Calculated properties

| Compound | Case | Method | Remark | Result |
|---|---|---|---|---|
| model native oxide of Cu: Cu$_2$O(100), bridging OH coverage 5.6 per nm² | reaction AcOH → OAc* + H* (by O-H scission; AcOH = acetic acid), 1.43 nm² cell, gas at 10 Pa | transition-state theory on rev-vdW-DF2//r2SCAN+rVV10 | this method missed its lab check on sticking probabilities; with estimated vibrations | log10(k/s⁻¹) from the adsorbed state at 250 °C 8.3 |
| the fourth transition state in the aqueous cleavage of the Si-O bond of SiF3-OB(OH)3⁻ (a cluster model of borosilicate glass) by H3PO4 | 3 further explicit waters, etchant at 1 mol/L, associative path; at this point: 2 H transfers | B3LYP-D4/C-PCM | - | Si–O(leaving group) distance 1.846 Å; abs(ν$_{imag}$) 591 1/cm |